Calculated properties

r²SCAN gives Ta7Mn6 in R-3m a product of resistivity and electron mean free path along the least favourable axis of 27.3 ×10⁻¹⁶ Ω m².

r²SCAN predicts that VCr2Ru5 in Fmm2 has a product of resistivity and electron mean free path along the least favourable axis of 12.5 ×10⁻¹⁶ Ω m².

r²SCAN predicts that Ti6CoTe2 in P-62m has a product of resistivity and electron mean free path along the least favourable axis of 59.7 ×10⁻¹⁶ Ω m².

r²SCAN predicts that DyPdPb in P-62m has a product of resistivity and electron mean free path along the least favourable axis of 68.6 ×10⁻¹⁶ Ω m².

r²SCAN gives Pa4OsRh3 in Pmm2 a product of resistivity and electron mean free path along the least favourable axis of 19.9 ×10⁻¹⁶ Ω m².

r²SCAN gives YIrB4 in I4/mmm a product of resistivity and electron mean free path along the least favourable axis of 43.8 ×10⁻¹⁶ Ω m².

r²SCAN gives La2CuZn in P4/mmm a product of resistivity and electron mean free path along the least favourable axis of 13.3 ×10⁻¹⁶ Ω m².

r²SCAN predicts that ZrNi3As2 in C2/m has a product of resistivity and electron mean free path along the least favourable axis of 27.4 ×10⁻¹⁶ Ω m².